the RPA on the volume (on r2SCAN's orbitals) predicts that Co2IrB (Cmcm) has a volume by the RPA of 10.45 Å³ per atom.
the RPA on the volume (on r2SCAN's orbitals) gives orthorhombic Li5AsO (Pna21) a volume by the RPA of 12.76 Å³ per atom.
the RPA on the volume (on r2SCAN's orbitals) gives tetragonal Li22Cu4O13 (I4/m) a volume by the RPA of 9.01 Å³ per atom.
the RPA on the volume (on r2SCAN's orbitals) predicts that Re2Ru3Os2Ir5 (Amm2) has a volume by the RPA of 14.09 Å³ per atom.
the RPA on the volume (on PBEsol's orbitals) predicts that monoclinic Na4MgWO6 (C2/c) has a volume by the RPA of 11.35 Å³ per atom.
the RPA on the volume (on r2SCAN's orbitals) predicts that orthorhombic ReRuOsIr (Amm2) has a volume by the RPA of 14.02 Å³ per atom.
the RPA on the volume (on r2SCAN's orbitals) gives triclinic MgSO3·5H2O (P1) a volume by the RPA of 8.38 Å³ per atom.
the RPA on the volume (on r2SCAN's orbitals) gives Li14MgF16 (I4/mmm) a volume by the RPA of 8.48 Å³ per atom.